First-principles data

## ordered Ga0.125Al0.875N in Cm, no. 8, K_Ga, ordered compound, μ_i set to the pure elements
r²SCAN with HSE06 band edges results
remark: not converged with the cell's size; not checked against measurements
energy of defect formation with the Fermi level at the gap centre: 6.63 eV
q minimizing the formation energy E_f(q) at E_F = E_g/2 above the VBM: -2 e

## cleavage of Si3H8* into SiH3SiH2SiH2* and H* on the (100) face of Co/Si-terminated CoSi predosed with 1.3 iPr-amd per square nanometre, 1.56 nm² cell, iPr-amd: N,N'-diisopropylacetamidinate
harmonic transition-state theory on r²SCAN+rVV10//rev-vdW-DF2 results
remark: the same calculation in rev-vdW-DF2 missed its lab check on clean surfaces' barriers; no saddle, as the path falls straight to the products; the slab's lower magnetic state isn't used
base-10 logarithm of the per-site reverse rate constant in s⁻¹ at 300 °C and unit coverages: 10.8
base-10 logarithm of the reaction probability per incident gas molecule at 300 °C, if not blocked by the layer: 0.0

## 4H-silicon carbide, N_C–P_Si, 4H polytype, charge 0, Cs symmetry, local vibrational mode: the highest of 3, mostly of atoms other than the defect's P and N, in a phonon gap
PBEsol at r²SCAN's lattice results
remark: its lab check passed, but had no case like this
harmonic frequency ω: 692 cm-1

## SiH2(OSiH3)–OSiH3 + F⁻ reaction in water (Si–O cleavage, cluster model of HSQ), with 3 extra explicit water molecules and 1 M etchant, via an associative route
ωB97M-V/SMD//B3LYP-D4 results
remark: this method missed its lab check; no saddle was found, so a constrained structure stands in for it
E_el(TS1, Si-F formation) − E_el(separated reactants): -16.1 kJ/mol
second-step (Si–O bond scission) transition-state electronic energy relative to the reactants at infinite separation: 0.3 kJ/mol